Computed values

beta-gallia, substitutional carbon impurity at the oxygen site, threefold (two tetrahedral Ga neighbors) O site, charge -1, 1 unpaired electron, no free-carrier scattering, 1e20 defects/cm³, averaged over directions by HSE06 (partly with r2SCAN force constants) + T-matrix and Boltzmann transport (remark: the same calculation in r2SCAN missed its lab check on dopants that give free carriers; the defect's scattering is probably a little low; leaves out scattering by the defect's spin or reorientation) => lattice thermal conductivity at 200 K 25.0 W/(m K), lattice thermal conductivity at 400 K 11.2 W/(m K), lattice thermal conductivity at 600 K 7.34 W/(m K)
bixbyite indium sesquioxide (Ia-3, cubic), substitutional boron impurity at the indium site, C2-symmetric In site, charge +3, 1 unpaired electron, B relaxed off the site, no free-carrier scattering, 1e20 defects/cm³ by r2SCAN + T-matrix and Boltzmann transport (remark: this method missed its lab check on dopants that give free carriers; the defect's scattering is probably a little low; leaves out scattering by the defect's spin or reorientation) => lattice thermal conductivity at 200 K 14.3 W/(m K), lattice thermal conductivity at 400 K 7.56 W/(m K), lattice thermal conductivity at 600 K 5.39 W/(m K)
monoclinic zirconium oxide (P21/c, monoclinic), vacant O lattice site, fourfold O site, neutral, 1e20 defects/cm³, averaged over directions by HSE06 (partly with r2SCAN force constants) + T-matrix and Boltzmann transport (remark: the same calculation in r2SCAN missed its lab check; the host's anharmonic force constants fit less well than usual; a lower structure may have been missed; this charge state may not be the stable one) => lattice thermal conductivity at 200 K 16.1 W/(m K), lattice thermal conductivity at 400 K 7.66 W/(m K), lattice thermal conductivity at 600 K 5.30 W/(m K)
rhombohedral IGZO (ZnInGaO4) (R3m, rhombohedral), substitutional manganese impurity at the zinc site, ordered model, charge +3, 2 unpaired electrons, no free-carrier scattering, 1e20 defects/cm³, averaged over directions by r2SCAN + T-matrix and Boltzmann transport (remark: this method missed its lab check on dopants that give free carriers; the defect's scattering is probably a little low; leaves out scattering by the defect's spin or reorientation; the real, disordered material conducts heat much less well) => lattice thermal conductivity at 200 K 24.3 W/(m K), lattice thermal conductivity at 400 K 12.2 W/(m K), lattice thermal conductivity at 600 K 8.25 W/(m K)
3C-carborundum (F-43m, cubic), substitutional iron impurity at the silicon site, charge +2, 2 unpaired electrons, no free-carrier scattering, 1e20 defects/cm³ by PBEsol (partly with r2SCAN force constants) + T-matrix and Boltzmann transport (remark: the same calculation in r2SCAN missed its lab check on dopants that give free carriers; the defect's scattering is probably a little low; leaves out scattering by the defect's spin or reorientation; may not be converged in the phonon mesh; from a small supercell, whose images affect the defect strongly) => lattice thermal conductivity at 200 K 378 W/(m K), lattice thermal conductivity at 400 K 185 W/(m K), lattice thermal conductivity at 600 K 128 W/(m K)
wurtzite indium mononitride, substitutional carbon impurity at the indium site, charge +1, C relaxed off the site, no free-carrier scattering, 1e20 defects/cm³, averaged over directions by r2SCAN + T-matrix and Boltzmann transport (remark: this method missed its lab check on dopants that give free carriers; the defect's scattering is probably a little low) => lattice thermal conductivity at 200 K 32.2 W/(m K), lattice thermal conductivity at 400 K 21.7 W/(m K), lattice thermal conductivity at 600 K 17.1 W/(m K)
diamond-cubic germanium (Fd-3m, cubic), iron at an interstitial site, neutral, 2 unpaired electrons, 1e20 defects/cm³ by r2SCAN + T-matrix and Boltzmann transport (remark: this method missed its lab check; leaves out scattering by the defect's spin or reorientation; sensitive to a small gap between the defect's levels) => lattice thermal conductivity at 200 K 61.4 W/(m K), lattice thermal conductivity at 400 K 32.8 W/(m K), lattice thermal conductivity at 600 K 22.5 W/(m K)
wurtzite beryllium monoxide, substitutional phosphorus impurity at the beryllium site, charge +1, no free-carrier scattering, 1e20 defects/cm³, averaged over directions by PBEsol (partly with r2SCAN force constants) + T-matrix and Boltzmann transport (remark: the same calculation in r2SCAN missed its lab check on dopants that give free carriers; the defect's scattering is probably a little low; from a small supercell, whose images affect the defect strongly; rough, as an atom is too loosely held to be harmonic) => lattice thermal conductivity at 200 K 127 W/(m K), lattice thermal conductivity at 400 K 106 W/(m K), lattice thermal conductivity at 600 K 82.3 W/(m K)